Calculated properties

DFT (PBEsol) predicts that SnGeSi₂O₈ in No. 10 has a static dielectric constant of 12.7.
DFT (PBEsol) predicts that NaAg3TiSe4 in P-43m (remark: without LO-TO splitting) has a highest Γ-point phonon frequency of 308 cm-1.
DFT-LDA predicts that Rh₄Ti in No. 87 (remark: doubtful: it includes the strain energy of another functional's geometry) has a formation energy per atom of -0.44 eV per atom.
DFT (r2SCAN) predicts that Pt₂CaB₂C in No. 139 (on the lattice of SrPt2B2C) has a near-Fermi-level density of states (DOS, window half-width ≈ 0.2 eV) of 0.129 states/eV per atom, an orientationally averaged unscreened plasma frequency of 3.357 eV, a Drude ħω_p (ab-plane component) of 3.301 eV, a Drude plasma frequency for light polarized along c of 3.466 eV, a direction-averaged ρλ of 30.22 10⁻¹⁶ Ω m² and a ρλ figure of merit for basal-plane transport of 31.72 10⁻¹⁶ Ω m².
DFT (PBEsol) gives CuMo in No. 59 (on the lattice of TaCu) a near-Fermi-level density of states (DOS, window half-width ≈ 0.2 eV) of 0.826 states/eV per atom, an avg. Fermi velocity v_F of 3.285 10⁵ m/s, an orientationally averaged unscreened plasma frequency of 4.728 eV and a direction-averaged ρλ of 9.293 10⁻¹⁶ Ω m².
PET-OMAD-S (machine-learned potential) gives SbTeS in No. 12 (remark: doubtful: it relaxed to a cell whose proportions differ from the given one's by over 8%) a shear modulus (VRH average) of 13.62 GPa, a modulus of elasticity (Hill average) of 34.91 GPa, a Poisson's ratio (Voigt–Reuss–Hill average) of 0.281, a polycrystalline P-wave velocity of 2.799 km/s, a speed of sound (shear waves, polycrystal) of 1.544 km/s and a Debye temperature from elastic constants of 170.2 K.
hybrid DFT (HSE06) predicts that Ru₂YP₂ in No. 139 (+3.38% shear strain between [100] and [001]) has a near-Fermi-level density of states (DOS, window half-width ≈ 0.2 eV) of 0.265 states/eV per atom, an energy difference ΔE with respect to the unstrained lattice of 6.115 meV/atom and a stress in shear of 3.742 GPa.
mBEEF gives ZrHfCo₄Si₄ in No. 65 a formation energy per atom of -0.75 eV per atom.
r²SCAN+rVV10 predicts that Ge₂SeS in No. 26 has a density of 4.753 g/cc, an average nearest-neighbor distance ⟨d_NN⟩ of 2.455 Å, a cell length a of 3.705 Å, a b of 4.495 Å, a lattice constant c of 10.76 Å and a Se–neighbour distance averaged over the 3 closest atoms of 2.551 Å.
HSE06+BSE gives LuSbO4 in Cmmm a refractive index at 589 nm including excitonic effects of 2.087.
DFT (PBEsol) gives Bi₃In₄SbS₁₂ in No. 6 a volume of 23.5 Å^3/atom.
LAK predicts that rock-salt TiN has a near-Fermi-level density of states (DOS, window half-width ≈ 0.2 eV) of 0.427 states/eV per atom and an avg. Fermi velocity v_F of 7.041 10⁵ m/s.